Computed values

According to HISS, intermetallic La<sub>2</sub>PdCu<sub>3</sub>Sn<sub>4</sub> in C222, No. 21 has a density of electronic states g(E) within roughly 0.4 eV on either side of the Fermi level of 0.343 states/eV per atom.
According to N12, ordered Ba<sub>0.5</sub>Sr<sub>1.5</sub>ZrS<sub>2</sub>Te<sub>2</sub> in Amm2, No. 38 (remark: doubtful: the cell and its end members may not have kept one structure) has an energy relative to the composition-weighted average of Ba<sub>2</sub>ZrS<sub>2</sub>Te<sub>2</sub> and Sr<sub>2</sub>ZrS<sub>2</sub>Te<sub>2</sub> in their I4/mmm forms of 2.681 meV per atom.
According to v2-sregTM, a neutral Ta vacancy (11-fold site) in Ta5Al3 in Fmmm (32-atom cell) has a density of electronic states g(E) within roughly 0.4 eV on either side of the Fermi level of 0.543 states/eV per atom.
At the SCAN+rVV10 level, intermetallic Ag<sub>2</sub>Cu<sub>3</sub>Al<sub>8</sub> in Cmmm, No. 65 shows a density of electronic states g(E) within roughly 0.4 eV on either side of the Fermi level of 0.253 states/eV per atom.
At the GGA-PBEsol level, As substituting for Ge (site 1 of 2) in Fe2AlGe in Pm-3m (1 in 8) shows a density of electronic states g(E) within roughly 0.4 eV on either side of the Fermi level of 0.861 states/eV per atom.
At the r2SCAN+rVV10 level, a sheet of CaSb2O4 in C2/m (1 layer) shows a cleavage energy of 0.31 J/m^2.
According to N12, the (110) surface of WSb2S in C2/m (6.3 Å film) (remark: doubtful: it includes the strain energy of another functional's geometry) has a surface energy of 0.87 J/m^2.
Experiment gives bulk GaN (2H, P63mc) a band gap of 3.39 eV (300 K). According to r²SCAN, the rock-salt GaN (1 1 0) surface (10.5 Å film) (remark: doubtful: the gap is so narrow that the bands may be crossed or inverted) has a computed lowest direct bandgap of 0.098 eV.
According to GGA-PBEsol, Li2HPS4 in P1 has a low-frequency dielectric constant of 8.4.
According to GGA-PBEsol, a neutral Ga vacancy in titanium gallium fluoride (TiGaF<sub>5</sub>) in C2/c, No. 15 (28-atom cell) has a mean outward displacement of first-shell atoms from the defect site of 0.112 Å and a largest displacement magnitude among host-lattice atoms of 0.960 Å.
At the HSE level, intermetallic Ir<sub>4</sub>Ni in R-3m, No. 166 shows a density of electronic states g(E) within roughly 0.4 eV on either side of the Fermi level of 0.715 states/eV per atom.
According to rev-vdW-DF2+SOC, a neutral S vacancy (site 1 of 3) in a sheet of AgP<sub>2</sub>VS<sub>6</sub> (20-atom cell) (remark: not the ground state) has a density of electronic states g(E) within roughly 0.4 eV on either side of the Fermi level of 0.322 states/eV per atom, a net μ<sub>spin</sub> per cell of 2.02 μB, a highest spin moment of any atom of 1.218 μB and a largest absolute orbital contribution to an atom's magnetic moment of 0.020 μB.